First-principles data

B2 N2 Sc1 Ti2 [P63/mmc] / r2SCAN / magnetization M: 0.00 μB/atom
Bi2 Ca2 O12 Ta2 Ti1 [Pc] / Meep, on r²SCAN with the gap of HSE06 / flat-lens zone efficiency at λ = 365 nm: 83 %
S3 Sn1 Sr1 [Pnma], carriers: electrons, per-atom: 0.1 / r2SCAN / r2SCAN-calculated critical temperature for superconductivity at an electron doping level of 0.1 per atom: 11.4 K / superconducting critical temperature Tc at an electron doping of 0.1 per atom (anisotropic theory, r2SCAN): 12.4 K / λ (r2SCAN, electron doping of 0.1 e/atom): 0.93 / logarithmic average phonon frequency ω_log at a doping of 0.1 electrons per atom in r2SCAN: 15.9 meV
Bi4 O9 Sb2 [Aem2] / r²SCAN+rVV10 (remark: without LO-TO splitting) / top zone-centre optical mode: 698 cm-1
Al1 As4 B1 Mg1 Si1 [I-4] / r2SCAN / calculated density: 3.96 g cm⁻³ / energy above the convex hull of competing phases: 107 meV per atom / cohesive energy (E_coh): 3.75 eV/atom
Ga4As3N [P-43m] / r2SCAN / magnetization M: 0.00 μB/atom
As2 Ge2 S7 [P-1] / r2SCAN / bulk modulus K: 10 GPa
Mn2PtO6 [P21212] / PBEsol+DMFT at 600 K with no U on the anions / DMFT absorption onset (α = 5 μm⁻¹) in the insulating state: 1.2 eV / α(633 nm) from DMFT: 18.5 per μm / 633 nm optical reflectivity within DMFT: 33 % / paramagnetic-phase gap from DMFT optics: 0.7 eV / DMFT solar absorptance of an insulating film 200 nm thick: 78 %